r²SCAN predicts that a neutral phosphorus interstitial (P_i) in rhombohedral SnP3 [R-3m, No. 166] (32-atom simulation cell, P-rich chemical potentials) (remark: doubtful: it includes the strain energy of another functional's geometry) has a defect formation enthalpy ΔHf of 2.0 eV.
PET-OMat-S (machine-learned potential) predicts that neutral antisite silicon on the tin sublattice (Si_Sn) in trigonal Si2GeSn [P3m1, No. 156] (pure-element reservoirs, 36-atom supercell) has a defect formation enthalpy ΔHf of -0.3 eV.
SevenNet-0 (machine-learned potential) gives the (11-20) surface plane of trigonal WTiN [P3m1, No. 156] (thickness t = 6.0 Å) a γ_surf of 2.4 J m⁻².
revTPSS predicts that tungsten at the iron position (W_Fe) in tetragonal FeLi2Te2 [P-4m2, No. 115] (x_W = 25%) (remark: not the ground state) has a density of states within about 0.4 eV of the Fermi energy of 0.465 states/eV per atom, a near-EF spin polarization of -92.30 %, a net magnetic moment of the simulation cell (spin only) of 8 μB and a largest single-site spin moment (m_max) of 3.218 μB.
PBE+D3(BJ) gives phosphorus at the selenium position (P_Se) (next to 2 Hf and 1 Zr) in monoclinic ZrHfSe4 [P21/m, No. 11] (x_P = 4.17%) a cell parameter a of 8.804 Å, a cell parameter along the b axis of 3.723 Å, a cell length c of 8.796 Å, an average distance from the dopant site to its 3 nearest neighbors of 2.532 Å and a ΔV_atom/V_atom of -1.382 %.
LDA gives neutral antisite iron on the bismuth sublattice (Fe_Bi) in rhombohedral FeBiO3 [R3c, No. 161] (pure-element reservoirs, 30-atom supercell) (remark: doubtful: it includes the strain energy of another functional's geometry) a defect formation enthalpy ΔHf of 1.5 eV.
PBEsol gives cubic Ti [Fm-3m, No. 225] a cell parameter a of 4.056 Å, a mass per unit volume of 4.764 g/cm³, a ⟨dNN⟩ of 2.868 Å and a smallest interatomic separation of 2.868 Å. When Ti (fcc, Fm-3m) is measured, a = 4.02 Å (film, nanostructure, nanocrystalline, initial growth stage, ion-beam sputtered). When Ti (α (hcp), P63/mmc) is measured, the density is 4.54 g/cm³ (293 K).
PBE predicts that neutral antisite aluminum on the gallium sublattice (Al_Ga) in monoclinic Al3GaAs4 [P2/m, No. 10] (32 atoms/cell) has a density of states within about 0.4 eV of the Fermi energy of 0.311 states/eV per atom.
SevenNet-l3i5 (machine-learned potential) gives Hf2Au [I4/mmm] a formation energy from the elements of -0.4 eV atom⁻¹.
LDA gives a neutral Al vacancy (site 2 of 5) in GaAl5P3As3 [P3m1] (48-atom cell, from the pure elements) (remark: doubtful: it includes the strain energy of another functional's geometry) a defect formation enthalpy ΔHf of 4.9 eV.
PBE predicts that HfC [Immm] has a mean atomic volume of 12 Å³/atom.
PBE gives the (11-20) surface plane of LiNbO3-type TaLiO3 (thickness t = 7.8 Å) an electron affinity of 3.9 eV.